PBEsol predicts that Cu at the coincidence interface of Ir(111) with β-Si3N4(0001) (one solute atom per 1.60 nm², matched at 25:3 surface cells, rotated by 30°, Si3N4 strained by 3.2% and 3.2%) (remark: the same calculation in r2SCAN missed its lab check; an idealized interface, with no sites tried inside the Si3N4; the fracture surfaces are metastable; includes a transfer of charge that parted faces wouldn't have) has a Rice-Wang change in the work of separation per solute atom (negative if embrittling) (solute on the Si3N4 fracture surface) of 0.95 eV.

r2SCAN molecular dynamics predicts that one impact of a neutral 25 eV Ar atom on a-SiO₂ bearing 4.1 Si–CH₃ groups per nm² (incident along the normal, on a line that passes 0.98 Å from H 1.2 Å above the top and 1.54 Å from H 1.4 Å above the top, slab at 0 K, at the moment of the greatest force on the projectile) (remark: one trajectory, not a mean; a learned potential made the glass) has a force on the projectile of 10.0 eV/Å, a distance from the projectile to the nearest Si atom of 1.87 Å and a depth of the projectile (below the host's highest atom, negative above it) of -0.01 Å.